| compound | space group | case | functional | result |
|---|---|---|---|---|
| niobium aluminum carbide Nb3AlC2 | P6_3/mmc | - | r2SCAN | mass per unit volume 6.795 g/cm^3; average nearest-neighbor distance 2.305 Å; lattice constant a 3.115 Å; unit-cell parameter c 19.18 Å; average distance from the Nb site to the atoms in its nearest-neighbour shell 2.207 Å |
| indium gallium sulfide InGaS2 | - | 2D sheet | PBEsol | computed energy band gap 2.0 eV |
| clinoenstatite (MgSiO3) | P21/c | +1.6% biaxial strain in the (010) plane | r2SCAN | E(ε) − E(0) 4.024 meV atom⁻¹; mean in-plane stress σ_∥ (positive = tensile) 3.754 GPa |
| titanium vanadium oxide Ti3VO8 | P6_3mc | - | LDA | maximum spin magnetic moment on a single atom 0.752 Bohr magnetons |
| ZrTiNb2N4 | R3m | -1% biaxial strain in the (0001) plane | r2SCAN | strain along the (0001) plane normal 0.946 % |
| NbSn2S5Se | P3m1 | - | r2SCAN+D3(BJ) | volume per atom 22 Å³/atom |
| indium lithium oxide InLiO | P4/mmm | - | PBEsol | lattice constant a 2.983 Å; unit-cell parameter c 4.461 Å; mass per unit volume 5.762 g/cm^3; average nearest-neighbor distance 2.150 Å; distance from indium to the closest atom in its first coordination shell 2.231 Å; longest In bond length in the first coordination shell 2.231 Å |
| In4GaAlN6 | P3m1 | +1% uniaxial strain along [11-20] | LDA | average Poisson strain -0.294 % |